First-principles data

We ran DD-PBE0 on HSE06 geometries on the V_C–Mg_C complex in carbon (space group Fd-3m) (charge +1, spin 3/2, about C2h symmetry, nucleus: C with 4 C at 1.54 to 1.56 Å, 4.46 Å from the atom with the most spin, mean of 8 alike) (remark: a state with opposed spins is lower; the ground state is unsure) and found that its isotropic HFCC for ¹³C is 5.22 MHz, its b(¹³C) (where A∥ = a + 2b) is 0.91 MHz and its spin-up minus spin-down electron count in the atom's Voronoi cell is 0.019 electrons.
When the point defect Au_Si in zinc-blende carborundum (3C polytype, charge +2, spin 1/2, about C3v symmetry, nucleus: C with 4 Si at 1.88 to 1.89 Å, 6.38 Å from the atom with the most spin, mean of 3 alike) is calculated with DD-PBE0 on HSE06 geometries, the isotropic HFCC for ¹³C is 7.15 MHz, the b(¹³C) (where A∥ = a + 2b) is 1.99 MHz and the spin-up minus spin-down electron count in the atom's Voronoi cell is 0.018 electrons.